DFT results

rhombohedral AlCr3LiO8V (R3m) by r2SCAN+U (remark: the magnetic order is undecided) → highest magnetic moment on any atom 2.37 μ_B, net magnetization 0.00 T, energy gain of the FM state over the most stable alternative spin configuration -56 meV per magnetic atom
orthorhombic AgCa7Cl4Cu6O12 (Amm2) by r2SCAN+rVV10 → highest magnetic moment on any atom 0.41 μ_B, net magnetization 0.02 T, modulus of the electron spin polarization P(EF) 7 %
trigonal ordered Hf0.5Zr1.5C (P-3m1) by r2SCAN → highest magnetic moment on any atom 0.06 μ_B, net magnetization 0.00 T, modulus of the electron spin polarization P(EF) 0.00 %, energy gain of the FM state over the most stable alternative spin configuration -5 meV per magnetic atom
Gd2V2O2Se3 (P63/mmc) by r2SCAN → highest magnetic moment on any atom 6.86 μ_B, net magnetization 0.00 T, energy gain of the FM state over the most stable alternative spin configuration -75 meV per magnetic atom
tetragonal NbO6Ru2 (P-42_1m) by r2SCAN → highest magnetic moment on any atom 0.96 μ_B, net magnetization 0.00 T, modulus of the electron spin polarization P(EF) 0.00 %, energy gain of the FM state over the most stable alternative spin configuration -63.8 meV per magnetic atom
rhombohedral IrNi2Pt (R-3m) by r2SCAN → highest magnetic moment on any atom 0.98 μ_B, net magnetization 0.00 T, modulus of the electron spin polarization P(EF) 0.00 %, energy gain of the FM state over the most stable alternative spin configuration -4.5 meV per magnetic atom
monoclinic GdGe30NaSe8Te24 (Cm) by r2SCAN+rVV10 (remark: the magnetic order is undecided) → highest magnetic moment on any atom 7.01 μ_B, net magnetization 0.05 T, energy gain of the FM state over the most stable alternative spin configuration 0.0 meV per magnetic atom
Rb3Cr7O12 (C2/m) by r2SCAN → highest magnetic moment on any atom 2.42 μ_B, net magnetization 0.00 T, energy gain of the FM state over the most stable alternative spin configuration -81 meV per magnetic atom
monoclinic MnNiO6Si2 (P2_1/c) by r2SCAN+U → highest magnetic moment on any atom 4.17 μ_B, net magnetization 0.00 T, energy gain of the FM state over the most stable alternative spin configuration -2 meV per magnetic atom
Co2O3 (C2/m) by r2SCAN+U → highest magnetic moment on any atom 2.75 μ_B, net magnetization 0.00 T, energy gain of the FM state over the most stable alternative spin configuration -148 meV per magnetic atom
BaSc6Zr3C6 (C2/m) by r2SCAN (remark: the magnetic order is undecided) → highest magnetic moment on any atom 0.13 μ_B, net magnetization 0.05 T, modulus of the electron spin polarization P(EF) 4 %
monoclinic MgMn3Mo4O16 (Cm) by r2SCAN+U → highest magnetic moment on any atom 4.15 μ_B, net magnetization 0.00 T, energy gain of the FM state over the most stable alternative spin configuration -3 meV per magnetic atom
monoclinic KNi2O4 (P2_1/m) by r2SCAN+U (remark: the magnetic order is undecided) → highest magnetic moment on any atom 0.94 μ_B, net magnetization 0.13 T, energy gain of the FM state over the most stable alternative spin configuration 0.0 meV per magnetic atom
hexagonal BCa2Ni9 (P6/mmm) by r2SCAN (remark: the magnetic order is undecided) → highest magnetic moment on any atom 0.63 μ_B, net magnetization 0.24 T, modulus of the electron spin polarization P(EF) 60 %, energy gain of the FM state over the most stable alternative spin configuration 1 meV per magnetic atom
hexagonal NaO4Ti5 (P6_3/mmc) by r2SCAN+rVV10 (remark: the magnetic order is undecided) → highest magnetic moment on any atom 0.20 μ_B, net magnetization 0.11 T, modulus of the electron spin polarization P(EF) 61 %, energy gain of the FM state over the most stable alternative spin configuration 0.0 meV per magnetic atom
orthorhombic GaNiTa (Cmcm) by r2SCAN → highest magnetic moment on any atom 0.45 μ_B, net magnetization 0.24 T, modulus of the electron spin polarization P(EF) 30 %, energy gain of the FM state over the most stable alternative spin configuration 5 meV per magnetic atom
FeAlN (P4/nmm) by r2SCAN (remark: the magnetic order is undecided) → highest magnetic moment on any atom 2.81 μ_B, net magnetization 1.11 T, modulus of the electron spin polarization P(EF) 64 %, energy gain of the FM state over the most stable alternative spin configuration 1 meV per magnetic atom
triclinic dimanganese boride (P-1) by r2SCAN (remark: the magnetic order is undecided) → highest magnetic moment on any atom 3.90 μ_B, net magnetization 0.51 T, modulus of the electron spin polarization P(EF) 6 %, energy gain of the FM state over the most stable alternative spin configuration -115 meV per magnetic atom
thiospinel CuS4Ti2 by r2SCAN → highest magnetic moment on any atom 0.31 μ_B, net magnetization 0.07 T, modulus of the electron spin polarization P(EF) 55 %, energy gain of the FM state over the most stable alternative spin configuration 7 meV per magnetic atom
cubic Fe3Sn7 (Im-3m) by r2SCAN → highest magnetic moment on any atom 2.58 μ_B, net magnetization 0.00 T, modulus of the electron spin polarization P(EF) 0.00 %, energy gain of the FM state over the most stable alternative spin configuration -29 meV per magnetic atom
rhombohedral AlCrO3 (R-3) by r2SCAN → highest magnetic moment on any atom 2.38 μ_B, net magnetization 0.00 T, energy gain of the FM state over the most stable alternative spin configuration -97 meV per magnetic atom
monoclinic CuGa2O12Si4 (P2_1) by r2SCAN+U+rVV10 (remark: the magnetic order is undecided) → highest magnetic moment on any atom 0.70 μ_B, net magnetization 0.05 T, energy gain of the FM state over the most stable alternative spin configuration 0.0 meV per magnetic atom
CrMn4Si2 (P4/nmm) by r2SCAN → highest magnetic moment on any atom 3.65 μ_B, net magnetization 0.00 T, modulus of the electron spin polarization P(EF) 0.00 %
tetragonal AlO32Ti15 (I-4m2) by r2SCAN+U (remark: the magnetic order is undecided) → highest magnetic moment on any atom 0.16 μ_B, net magnetization 0.02 T, energy gain of the FM state over the most stable alternative spin configuration 0.0 meV per magnetic atom